{"compound": "3-atom Co cluster on clean TiSi₂(001) in the C54 structure", "system": "lowest energy found, reactions with the surface allowed", "method": "r²SCAN+rVV10", "remark": "may include a change of the surface itself; it reacts with the surface, and a lower structure may well be missing; the thin slab distorts; the surface is metastable, as it has a lower form", "shortest Co-Co distance within the cluster [Å]": 2.32, "shortest distance to a surface Si atom [Å]": 2.13, "net Bader charge on the cluster [e]": -2.68, "net Hirshfeld spin moment on the cluster [μB]": 2.0, "adhesion energy against the free cluster frozen in this shape (positive if bound) [eV]": 12.83}